First-principles data

1. cubic La₄Pd₁₂Cu (Im3̄m): DFT-r2SCAN ħω_max 28 meV